Formula  Case  Theory  Smallest-magnitude principal value of the ¹³C hyperfine tensor [MHz]  A(¹³C) principal value (second largest in magnitude) [MHz]  Principal ¹³C hyperfine coupling constant of largest magnitude [MHz]  Core polarisation term of the ¹³C isotropic HFCC [MHz]
4H-silicon carbide  Ti_Si–Be_Si pair, 4H polytype, charge 0, spin 1, on the hexagonal site of Si and the quasi-cubic site of Si, about Cs symmetry, nucleus: C with 1 Be at 1.79 Å and 3 Si at 1.87 to 1.88 Å, 3.16 Å from the atom with the most spin  DFT-HSE06  1.85  3.77  11.7  -4.23